DFT results

Within harmonic transition-state theory on optB88-vdW//rev-vdW-DF2, the surface reaction MoNI(ads) → MoI(ads) + N(ads) on the Mo/N termination of β-Mo<sub>2</sub>N(001) (remark: the same calculation in rev-vdW-DF2 missed its lab check on barriers; the barrier may be far too high, as the path may not begin at the reactant's lowest pose) is found to have a log10 of the forward rate constant in s⁻¹ (200 °C) of 0.1, a log10 of the forward rate constant in s⁻¹ (300 °C) of 2.4, a log10 of the forward rate constant in s⁻¹ (400 °C) of 3.9 and a log10 of the backward rate constant in s⁻¹ (300 °C, per site at unit coverages) of 6.5.
Within rev-vdW-DF2//r2SCAN+rVV10, the etch step (*CH2)SiF2(CH3) + HF(g) → *CH3 + SiF3(CH3)(g) (HF breaking the last Si-C back bond) on α-cristobalite SiO<sub>2</sub> cut along the (101) plane and hydroxylated to 4.9 Q³ Si–OH groups per nm² (1.63 nm² supercell) (remark: r2SCAN+rVV10 missed its lab check on barriers) is found to have an activation barrier (from the adsorbed state) of 1.79 eV, a transition-state energy (relative to the separated reactants) of 1.23 eV and a reverse barrier (from the adsorbed products) of 2.66 eV.
O<sub>3</sub> on unpassivated RuAl(110) (coverage 1.00 per nm², reacted: split into 3 × O (on Al and Ru), 2 O-O bonds opened) was studied in rev-vdW-DF2, where its shortest bond from adsorbate O to surface Ru equals 2.02 Å.
Within r2SCAN+rVV10, Sc/F co-doped o-HfO<sub>2</sub> (nonpolar Pbcn, Sc on 3.12% of cation sites, F on 1.56% of anion sites) (zero external stress, random alloy modelled by one Hf<sub>31</sub>ScO<sub>63</sub>F SQS) is found to have an effective coordination number of F of 2.9 and a mean bond length of F of 2.207 Å.
An interstitial nickel atom in Si (in the energetically most favorable arrangement on its migration route) was studied in DFT-HSE06 (remark: a rival form or path lies close; the same calculation in r2SCAN missed its lab check), where its lowest principal value of the elastic dipole (positive if it expands the crystal) (charge 0) equals 2.3 eV, its middle principal value of the elastic dipole (positive if it expands the crystal) (charge 0) equals 2.3 eV and its highest principal value of the elastic dipole (positive if it expands the crystal) (charge 0) equals 4.1 eV.
Within PBEsol on r2SCAN geometries, amorphous Cu<sub>50</sub>Zr<sub>50</sub> with one Cu atom replaced by Ag (average over sites) (remark: the same calculation in r2SCAN missed its lab check; a learned potential made the glass; only 1 site gave a value; sites were chosen for an easy hop of the host's atom) is found to have an activation energy of the vacancy hop relative to Cu's own (barrier difference less binding) of -0.22 eV.
Within a collision-limit estimate on r2SCAN-D4//PBE0-D3(BJ), the gas-phase reaction ZrCl3(NHtBu) → ZrCl3 + NHtBu (remark: not checked against measurements) is found to have a log10 of an upper bound on the high-pressure rate constant in s⁻¹ (200 °C) of -23.3, a log10 of an upper bound on the high-pressure rate constant in s⁻¹ (300 °C) of -15.8 and a log10 of an upper bound on the high-pressure rate constant in s⁻¹ (400 °C) of -10.5.
the second transition state in the aqueous cleavage of the Ga-N bond of Ga(OH)2(H2O)-NHGa(OH)2(H2O) (a cluster model of GaN) by H2O2 (keeping its O-O bond) (3 further explicit waters, etchant at 1 mol/L, a path on which the metal first binds the new group; at this point: Ga-N breaks) was studied in B3LYP-D4/C-PCM, where its Ga-N distance (bond to the leaving group) equals 2.990 Å and its magnitude of the imaginary frequency equals 124 cm-1.
Within r2SCAN ΔSCF on r2SCAN+rVV10 geometries, an N atom (bonded to N and C, and to Hf of the surface) of intact adsorbed benzotriazole on a-HfO<sub>2</sub> (6.7 OH/nm²) (at a coverage of 0.84/nm²) (remark: not checked against measurements; one small patch, and a learned potential made the glass) is found to have a core-level N 1s binding-energy shift (relative to N bonded to N and C in gaseous benzotriazole) of -0.53 eV, an initial-state part of the N 1s shift (relative to N bonded to N and C in gaseous benzotriazole) of 0.90 eV and a final-state (screening) part of the N 1s shift (relative to N bonded to N and C in gaseous benzotriazole) of -1.43 eV.
An In atom (with a share of the trapped electrons; neighbours O at 2.07, 2.12, 2.15 and 2.21 Å; nearest metal Zn at 2.84 Å; 2.03 Å from the defect) at an O vacancy (charge 0; the missing O was bonded to 2 In and 2 Zn; nearest metals Zn at 1.6 Å, In at 2.0 Å, Zn at 2.2 Å, In at 2.6 Å and Zn at 2.7 Å) in non-crystalline In-Zn oxide of metal composition In:Zn = 1:3 was studied in LAK on r2SCAN geometries (remark: such values missed their lab check, which had only other elements; a learned potential made the glass; it may ionize in a larger cell; the sign means little, as η is near 1), where its quadrupole coupling C_Q of ¹¹⁵In equals 147 MHz and its field-gradient asymmetry η equals 0.94.
gaseous CH3N(CH3)CHCHN(CH3)CH3 was studied in PBE0-D3(BJ), where its dipole moment equals 0.72 D, its HOMO energy equals -4.76 eV, its calculated HOMO-LUMO gap equals 4.58 eV, its zero-point energy equals 523.8 kJ/mol and its standard entropy at 298 K equals 397 J/(mol K).
adsorbed AlHCl<sub>2</sub> on Al-terminated Al<sub>3</sub>Ti(110) was studied in rev-vdW-DF2 (remark: this method missed its lab check), where its adsorption energy (negative if bound) equals -1.95 eV and its formation energy (against Al(s), HCl(g) and H2(g)) equals -3.62 eV.
Within HSE06 on r2SCAN+rVV10 geometries, a free-standing (100) film of 6 cation layers cut from polar orthorhombic (Pca21) Hf0.5Zr0.5O2 (polar axis c, Hf and Zr in alternate planes, with 2 HF taken up on each face per 26 Å² cell) (remark: this method missed its lab check; sensitive to the arrangement of H; the k-mesh can miss a band edge) is found to have an ionisation energy (from the bulk band edge, polarization's positive face) of 8.30 eV and an ionisation energy (from the bulk band edge, polarization's negative face) of 8.50 eV.
single Cu atom on Se-deficient freestanding monolayer 1T-PtSe<sub>2</sub>, with a closest pair of Se atoms removed from the top and bottom surfaces was studied in HSE06+rVV10 on r2SCAN+rVV10 geometries (remark: not checked against measurements; may not be converged; leaving the opening costs more), where its barrier to pass through the sheet from where it lands equals 1.01 eV.
Within r2SCAN + Landauer transport, Mn substituting for Ni at the Σ3 (111)[1-10] symmetric tilt grain boundary in CsCl-type NiAl (3.52 solute atoms per nm²) (remark: this method missed its lab check on pure metals' clean boundaries; what a magnetic solute adds depends strongly on the functional; may not be converged) is found to have a specific resistance of one spin channel alone (spin up) of 1.50 fΩ m² and a specific resistance of one spin channel alone (spin down) of 3.03 fΩ m².
N on O's site in amorphous In-Ga-Zn oxide (In:Ga:Zn = 2:3:1) (at an O site originally bonded to Ga at 1.86 Å, Ga at 2.06 Å, In at 2.20 Å, In at 2.23 Å, Fermi level at the conduction band minimum, against ½N2 and ½O2) was studied in HSE06 (relaxed in HSE06) (remark: a learned potential made the glass; not checked against measurements, and a related check on crystals missed; one site in one model), where its formation energy (charge +1) equals 5.77 eV and its formation energy (charge 0) equals 4.82 eV.